Compound; System; Method; Remark; Result
the gas-phase oxidative addition Ru(C6H6) + HI → RuH(C6H6)I; -; PBE0-D3(BJ)//ωB97X-D3(BJ) (ωB97X-V for some structures); the same calculation in ωB97M-V missed its lab check on activation energies; Δ‡H at 298 K (triplet PES, referenced to separated reactants) -68.7 kJ/mol
gas-phase reaction Al(C2H5)2(dmap) → AlH(C2H5)(dmap) + C2H4; dmap: 1-dimethylamino-2-propoxide; ωB97M(2)//PBE0-D3(BJ); the same calculation in ωB97M-V missed its lab check on main-group barriers; ΔH‡(298 K), single step 208.8 kJ/mol
gas-phase reaction Ta(NtBu)H(NEt2)2 → Ta(NtBu)(NEt2) + HNEt2; -; ωB97M(2)//PBE0-D3(BJ); "not checked against measurements; the saddle lies below the separated products"; one-step activation enthalpy at 298 K 240.3 kJ/mol
gas-phase reaction SnH3(NiPr2) → SnH2 + HNiPr2; -; ωB97M-V//PBE0-D3(BJ); not checked against measurements; "one-step activation enthalpy at 298 K 188.2 kJ/mol; one-step free-energy barrier, ΔG‡, at T = 298 K and p = 1 bar 188 kJ/mol; one-step free-energy barrier, ΔG‡, at T = 500 K and p = 1 bar 188 kJ/mol; one-step free-energy barrier, ΔG‡, at T = 700 K and p = 1 bar 189 kJ/mol"